DFT results

Q: What does HSE06 give for FeCo<sub>2</sub> in C2/m?
A: The calculated energy gap is 0.00 eV.

Task: estimate the r²SCAN+U+rVV10 result for K2TlTiBr6 in P-1.
Answer: avg. Bader charge (K) 0.87 e, avg. Bader charge (Tl) 0.69 e, avg. Bader charge (Ti) 1.81 e and avg. Bader charge (Br) -0.71 e

Q: What does r²SCAN+rVV10 give for K<sub>4</sub>U<sub>3</sub>TiS<sub>8</sub> in R-3m?
A: The Ti-site V<sub>zz</sub> is 2.53 ×10²¹ V/m², the EFG asymmetry parameter η at the Ti site is 0.00, the magnitude of C<sub>Q</sub>(Ti) is 15.1 MHz and the highest zero-field quadrupole resonance frequency of the Ti nuclei is 3.24 MHz.

Q: What does r²SCAN+rVV10 give for C<sub>13</sub>H<sub>13</sub>ClCuN<sub>2</sub>O<sub>3</sub> in P-1?
A: The number of electrons in occupied 2p states per C atom is 2.7, the VBM-referenced center of mass of the occupied C 2p partial DOS is -5.26 eV, the number of electrons in occupied 2p states per O atom is 4.7, the VBM-referenced center of mass of the occupied O 2p partial DOS is -3.74 eV, the number of electrons in occupied 3p states per Cl atom is 5.7 and the VBM-referenced center of mass of the occupied Cl 3p partial DOS is -1.91 eV.